First-principles data

According to r²SCAN on r²SCAN+rVV10 geometries, an F atom (bonded to Si of the surface) of reacted hexafluorobutadiene (split into C4F5 (on Si) and F (on Si)) on F-terminated Si(100)-(2×1) (one F per dimer atom) (coverage = 0.85/nm2) (remark: other products may be lower) has a Bader charge on F in the ground state of -0.85 e, a Bader atomic charge q(F) in the core-hole final state, hole charge counted of -0.05 e and a number of electrons gained by the adsorbate on core-hole formation from Bader analysis, which overestimates the charge transfer of 0.18. At the rev-vdW-DF2 with HSE06 band edges level, Cl at an interstitial site in ordered Sc₀.₁₂₅Al₀.₈₇₅N (Cm) (atomically ordered alloy, each species in equilibrium with its pure elemental phase) (remark: a lower state may be missing; not converged with the cell's size; not checked against measurements) shows an equilibrium charge state for a mid-gap Fermi level of 1 e. According to rev-vdW-DF2, the band of the skeletal bend at W bonded to five F and three Ru (mixed with the Ru-F stretch of F bonded to Ru and W; the lower in wavenumber of 2 such; one mode per cell) at the reacting site after the step WF6 → WF5* + F* on clean Ru(0001) surface (simulation cell of 1.0 nm²) (remark: such values missed their lab check in r2SCAN+rVV10; the product may have lower forms) has a harmonic frequency ω of 311 cm⁻¹. According to transition-state theory on HSE06-D3(BJ)//r²SCAN+rVV10 with a ωB97M-V cluster correction, the reaction O-BMe2* + NH3 → O-BMe(NH2)* + CH4 (co-reactant's ligand exchange; following O-H* + BMe3 → O-BMe2* + CH4; the grafted B is bonded to one O of the surface) on hydroxylated α-cristobalite SiO₂(101) (single silanols, 4.9 OH/nm²) (simulation cell of area 1.63 nm²) (remark: r2SCAN+rVV10 missed its lab check on barriers) has a log10 k for the surface reaction of the adsorbed reactant (k in s⁻¹, 300 °C) of -3.1 and a log10 k for the surface reaction of the adsorbed reactant (k in s⁻¹, 400 °C) of -0.9. According to r²SCAN-D4/SMD//B3LYP-D4, H₃O⁺-assisted Si–O bond scission by HF in the gallium silicate cluster SiF₃-OGa(OH)₂(H₂O) in water (associative mechanism, 3 additional explicit waters, preformed etchant complex at 1 mol/L) (remark: this method missed its lab check; includes the metal's uptake of water; the metal may hold too few waters; forms with a further bridge, which can be much lower, were left out) has a Gibbs free energy of the third intermediate (adduct) relative to the separated reactants at 25 °C of -70.3 kJ/mol, a G(TS4) − G(separated reactants) for Si-O cleavage at 25 °C of -28.0 kJ/mol and a free energy of the product complex with respect to the isolated reactants at 25 °C of -44.8 kJ/mol. According to r2SCAN meta-GGA, an O atom (bonded to 1 In and 3 Zn; 3.43 Å from the defect) at an O vacancy holding one H (charge +1; as H on metal; the missing O was bonded to 2 In and 1 Zn; nearest metals Zn at 2.0 Å, In at 2.1 Å, In at 2.5 Å, Zn at 2.8 Å and Zn at 3.2 Å) in amorphous In-Zn-O with In:Zn = 1:5 (remark: not checked against measurements; a learned potential made the glass; without the cell's charged background, about 0.2 eV higher per unit of positive charge; with the core hole its sign may differ) has an initial-state contribution to the O 1s binding energy shift from the average over O atoms in the defect-free film of 0.40 eV and an initial-state O 1s core-level binding energy shift relative to the same atom in the defect-free structure of 0.09 eV. At the RPBE on r²SCAN geometries level, substitutional Sn on the Nb site in niobium disilicide (P6₂22) (Δμ_i ≤ 0 and vacancy E_f ≥ 0 as the only bounds on the rich limits, no limits from other compounds) (remark: not checked against measurements) shows a Sn impurity formation energy in the Nb-rich limit, referenced to bulk Sn of 5.10 eV and a Sn impurity formation energy in the Si-rich limit, referenced to bulk Sn of 3.52 eV. According to rev-vdW-DF2//r²SCAN+rVV10, the etch step *TiBr + *Br → TiBr2(g) (the Ti is an adatom, and takes Br from the terrace) on Ti(0001) with 0.8×10¹⁴ cm⁻² Br adsorbed on the terrace (cell area 1.19 nm²) (remark: not checked against measurements; its electronic state is in doubt; r2SCAN+rVV10's magnetism here may be an artefact) has a reaction energy to the adsorbed product in its lowest form found of -0.02 eV. According to harmonic transition-state theory on RPBE//rev-vdW-DF2, the reaction Hf(N(CH3)2)2(NH2)(Cp)* → Hf(N(CH3)2)2Cp(NH)* + H* on Hf/N-terminated HfN(100) (remark: the barrier may be too low, as DFT didn't follow the whole path) has a 200 °C forward rate constant, log10(k/s⁻¹) of 6.2, a 300 °C forward rate constant, log10(k/s⁻¹) of 7.4, a 400 °C forward rate constant, log10(k/s⁻¹) of 8.3 and a common logarithm of the rate constant of the back reaction in s⁻¹ per site, at 300 °C and unit coverages of -0.4. According to r2SCAN meta-GGA, a Zn atom (bonded to 4 O; 3.76 Å from the defect) at interstitial H (charge -1; as H on metal; nearest metals Zn at 1.7 Å, In at 1.9 Å, Zn at 2.2 Å, Zn at 3.3 Å and Zn at 3.3 Å) in amorphous 5:1:6 indium-gallium-zinc oxide (remark: not checked against measurements; a learned potential made the glass; usually not the lowest form at this charge; without the cell's charged background, about 0.2 eV higher per unit of positive charge; with the core hole its sign may differ) has an initial-state contribution to the Zn 1s binding energy shift from the average over Zn atoms in the defect-free film of -0.19 eV and an initial-state Zn 1s core-level binding energy shift relative to the same atom in the defect-free structure of -0.02 eV. According to RPBE on r²SCAN+rVV10 geometries, a zero-bias MIM junction of FE Hf₀.₅Zr₀.₅O₂(001) (Pca2_1) with Mo(110) on both sides (8-cation-layer film, cation-ordered, strained bcc Mo electrodes matching the film, abrupt single domain, cubic fluorite taken as zero polarization, Al in place of Mo in the top electrode's first plane, the top interface at the tail of P) (remark: not checked against measurements; an electrode reconstructed) has a shift of the top interface's electron barrier from the unmodified interface's of -0.28 eV. At the HSE06 on r²SCAN geometries level, a hydroxyl's O at interstitial H (charge -1; with two electrons trapped on metals) in InGaZnO₄ (amorphous, low density, 4.75 g/cm³) (remark: such values missed their lab check; a learned potential made the glass; some sites may ionize in a larger cell; some sites aren't minima in HSE06; some sites include a lasting rearrangement of the glass; most sites are probably less stable than at charge +1) shows a mean magnitude of the ¹⁷O quadrupolar coupling constant C_Q over the 7 sites coordinated by 1 In and 1 Zn of 6.33 MHz and a mean magnitude of the ¹⁷O quadrupolar coupling constant C_Q over the 4 sites coordinated by 1 In and 2 Zn of 6.38 MHz. At the rev-vdW-DF2 level, the band of the C-H stretch of CH bonded to two C and Pt (3 modes per cell) at the reacting site after the step Pt(MeCp)Me3 → C9H15Pt* + H* (Pt(MeCp)Me3 dissociates at a C-H bond of the ring's methyl) on Ir(111), with a quarter layer of O in fcc hollows (2×2) (1.0 nm² cell) (remark: the product may have lower forms) shows an average length of the stretching bonds of 1.090 Å. According to DFT (PBEsol), layer-doped Pca21 HfO₂ (La cation fraction 6.25%, adjacent cation planes parallel to the ab plane filled in succession, charge compensated by vacancies on 1.56% of the O sublattice) (Hf₃₀La₂O₆₃ supercell, zero stress) (remark: not checked against measurements) has a direction-averaged optical permittivity of 5.13. According to HSE06 ΔSCF on r²SCAN+rVV10 geometries, a surface O atom (bonded to 3 Hf, and to Ge of the adsorbate; 1.0 Å below the adsorbate-free surface's top heavy atom) beside intact adsorbed GeCl4 on surface-hydroxylated m-HfO₂(1̄11) (2.3 OH_t and 2.3 OH_br per nm²) (coverage = 0.76/nm2) (remark: its lab check passed, but had no case like this; at best metastable, as a reacted form is lower) has an O 1s binding energy (referenced to the vacuum level of the adsorbate-free surface, calibrated to one measured line) of 535.58 eV and a binding energy offset of the oxygen 1s photoemission peak from the substrate's own peak of 0.38 eV. At the RPBE ΔSCF on r²SCAN+rVV10 geometries level, a C atom (in C5H4; bonded to 2 C, and to 2 W of the surface) of the adsorbed product of the step C5H5* → C5H4* + H* (earlier: Cp is adsorbed alone) on clean W(110) surface (coverage = 0.88/nm2) (remark: its lab check passed, but had no case like this; the product may have lower forms) shows a C 1s core-level binding energy relative to E_F (calibrated against one experimental peak) of 284.06 eV. At the r2SCAN meta-GGA level, Zn2SnO4 (P4122) with Ti on 6.25% of the Zn sites (1.5×10²¹ cm⁻³) (periodic array of neutral dopants, site beside 6 O, at the undoped r2SCAN lattice, site symmetry 2, no spin-orbit coupling) (remark: not checked against measurements; one dopant per cell can't show mixed charge states) shows a number of conduction electrons per impurity atom of 1. At the DD-r²SCAN level, substitutional S on the O site in ordered Hf₀.₅Zr₀.₅O₂ (Pc) (O position, neighbour shell 2 Hf + 2 Zr averaging 2.19 Å, spin moment 0 μB at q = +4, 1 μB at q = +3, metastable at q = +3) (remark: it has rearranged away from the named sites; one charge is never the lowest (negative U); an unsure charge correction) shows a charge-state transition level (+4/+3) referenced to the VBM of 3.19 eV and a charge-state transition level (+4/+3) under the CBM of 3.14 eV. According to HSE06 hybrid DFT, Be on Ga's site next to Zn on Ga's site in wurtzite GaN (P63mc) (charge -1, spin 1/2, about C1 symmetry, nucleus: Zn with 4 N at 1.97 to 2.30 Å, part of the defect, 2.3 Å from the atom with the most spin) has a ⁶⁷Zn quadrupolar coupling constant C_Q of 51.2 MHz, a η_EFG of 0.07, a local spin population from Voronoi analysis of 0.040 electrons, a site-projected net spin of s character (PAW sphere) of -0.010 electrons, an integrated p spin density inside the atomic PAW sphere of 0.017 electrons and an integrated d spin density inside the atomic PAW sphere of 0.027 electrons. At the RPBE//rev-vdW-DF2 level, CH₃CCH₂* on Al-terminated Ni₂Al₃(101̄1) (remark: the same calculation in rev-vdW-DF2 missed its lab check) shows a formation energy relative to CH₄(g) and H₂(g) of 3.10 eV. At the HSE06 hybrid DFT level, a Cl–Ag defect pair (Cl_S–Ag_Zn) in zinc-blende ZnS (F4̄3m) (lowest-energy configuration for each charge state) (remark: not checked against measurements) shows a formation energy change ΔE_form at the VBM for defect charge +1 and a -1.5% hydrostatic change in cell volume of 100 meV, a formation energy change ΔE_form at the VBM for defect charge +1 and a +1.5% hydrostatic change in cell volume of -99 meV, a formation energy shift for q = +1 at E_F = E_V under -2% in-plane biaxial strain on (001), energetically preferred orientation of 107 meV, a formation energy shift for q = +1 at E_F = E_V under +2% in-plane biaxial strain on (001), energetically preferred orientation of -90 meV, an E_form(ε = -1%) − E_form(ε = 0), uniaxial σ ∥ [110], q = +1, E_F = E_V, lowest-energy orientation of 40 meV and an E_form(ε = +1%) − E_form(ε = 0), uniaxial σ ∥ [110], q = +1, E_F = E_V, lowest-energy orientation of -36 meV. According to HISS, an interfacial N dangling bond backed by three Ga, with F added, in SiO₂ on the polar faces of GaN (1.1 Å from the SiO₂/N-face GaN(0001̄) interface (interface 2), on the GaN side) (remark: one site in one model; a lower structure may be missing; the passivant doesn't stay bonded at the defect; the defect moves or rebonds away from this site; the same calculation in HSE06 missed its lab check) has a Fermi level position above the GaN VBM where the stable charge state changes between -1 and -2 of 2.70 eV. According to r2SCAN meta-GGA, a Zn atom (bonded to 4 O; 3.71 Å from the defect) at an O vacancy holding one H (charge +1; as H on metal; the missing O was bonded to 2 In and 2 Zn; nearest metals Zn at 1.9 Å, Zn at 1.9 Å, In at 2.1 Å, In at 2.5 Å and Zn at 3.7 Å) in amorphous 3:1:1 indium-gallium-zinc oxide (remark: such values missed their lab check; a learned potential made the glass) has a ⁶⁷Zn NQCC (C_Q) of -27.8 MHz and a quadrupolar asymmetry of 0.62. According to HSE06-D3(BJ)//r²SCAN+rVV10, the reaction In* + 3 F* + THF(g) → In vacancy + InF3(THF)(g) at a top In atom (originally bonded to 6 F) on (011̄2) InF₃ (cell area 1.17 nm²) (remark: not checked against measurements) has an overall energy of reaction per atom etched of 3.57 eV. According to RPBE ΔSCF on r²SCAN+rVV10 geometries, an N atom (bonded to 3 H, and to Pt of the surface) of intact adsorbed NH3 on clean Pt(111) surface (coverage = 0.94/nm2) (remark: not checked against measurements) has an E_B(N 1s) + Φ(adsorbate-free surface) − E_B(N 1s of N bonded to 3 H in gas-phase NH₃) of 0.11 eV. At the RPBE on r²SCAN+rVV10 geometries level, a polar Pca2_1 Hf₀.₅Zr₀.₅O₂(001) slab between the Ti faces of two TiN(111) electrodes shorted together (8 cation planes thick, ordered alloy, rock-salt TiN strained to fit the film, abrupt single-domain model, polarization counted from cubic fluorite, with Ta in place of the metal of the electrode's first plane at its top interface, at the top electrode) (remark: the same calculation in r2SCAN+rVV10 missed its lab check; includes any change in the interface's bonding) shows a change in electron barrier height on polarisation reversal (pointing away from the electrode minus towards it) of -0.31 eV. According to binary-encounter-Bethe (BEB) theory on Hartree-Fock orbitals with an ωB97M-V threshold, gaseous Ti(O)H (name: hydridooxotitanium) (remark: not checked against measurements; its ionization threshold is unsure) has an electron impact energy at maximum σ_ion of 76 eV. At the r²SCAN ΔSCF on HSE06 geometries level, a Si atom (bonded to 3 O at 1.62 to 2.17 Å and 1 H at 1.64 Å; bonded to the added H; 0.2 Å into the amorphous SiO2 from the interface) at an O vacancy with added 2 H (charge -2; 0.1 Å into the amorphous SiO2 from the interface) in a stack of orthorhombic Hf0.5Zr0.5O2(100) on amorphous SiO2 (remark: atoms' shifts narrowly missed their lab check; one small model of the interface; the alloy is an ordered stand-in; the frozen core made Si's shifts 12% too large in test molecules) shows a Si 2p core-level shift relative to the same atom in the defect-free structure of -2.43 eV. According to PBE0-D3(BJ)/SMD//B3LYP-D4, the aqueous-phase reaction Ga(NH₂)₂(NH₃)-NHGa(NH₂)₂(NH₃) + H₂O₂ breaking the Ga-N bond but not the O-O bond of H₂O₂ (cluster model of GaN) (3 addl. explicit H2O, 1 M etchant, alt. path (not lowest found), ligand association at the metal first) (remark: this method missed its lab check; the metal has fewer neighbors than in many solids, so may react far more easily than its film; the metal may hold too few waters; ωB97M-V's barriers on metals are below measured ones; forms with a further bridge, which can be much lower, were left out) has a free energy of activation ΔG_act (25 °C, max. rise from reactants or any prior minimum) of 42.0 kJ/mol. At the r²SCAN-D4//ωB97X-D3(BJ) level, the pre-reaction complex of the gas-phase protolysis RhF₆ + HCOOH → Rh(HCOO)F₅ + HF (spin multiplicity 4) (remark: not checked against measurements) shows a ΔH_298 with respect to the isolated reactants of -27.0 kJ/mol. At the HSE06 hybrid DFT level, Pb on Sb's site in rhombohedral Sb2Te3 (R-3m) (remark: this method missed its lab check) shows a most positive stable charge of 0.00 e and a lowest stable defect charge state of -1 e. At the PBEsol ΔSCF on HSE06 geometries level, a Si atom (bonded to 3 C at 1.87 to 2.01 Å; 1.8 Å from the defect's centre; 3.5 Å into the 4H-SiC from the interface at the Si face (0001) of 4H-SiC) at a C vacancy (charge 0; 3.8 Å into the 4H-SiC from the interface at the Si face (0001) of 4H-SiC) in a stack of SiO2 on the polar faces of 4H-SiC (remark: atoms' shifts narrowly missed their lab check; one small model of the interface; the frozen core made Si's shifts 12% too large in test molecules) shows a Si 2p core-level shift relative to the same atom in the defect-free structure of -0.16 eV, a Si 2p core-level shift in the initial-state approximation, with respect to the same atom in the absence of the defect of 0.36 eV and a final-state contribution to the Si 2p core-level shift relative to the same atom without the defect of -0.52 eV.